Calculated properties

Compound & Method & Remark & Rate per path of exchange with a surface atom (25 °C) [s⁻¹] & Rate per path of exchange with a surface atom (100 °C) [s⁻¹] & Rate per path of exchange with a surface atom (250 °C) [s⁻¹] & Rate per path of exchange with a surface atom (400 °C) [s⁻¹] \\
\hline
Co adatom on Cu(110) & transition-state theory on RPBE with r2SCAN+rVV10's prefactor & the same calculation in r2SCAN+rVV10 missed its lab check on barriers; the prefactor is assumed, and may be tenfold off & 2.1e+08 & 1.5e+09 & 1.5e+10 & 5.2e+10 \\
a single Ir adatom on Ru(10-10) & transition-state theory on PBEsol & the same calculation in r2SCAN+rVV10 missed its lab check on barriers; the prefactor is assumed, and may be tenfold off & 3.9e-20 & 1.2e-13 & 3.2e-06 & 0.041 \\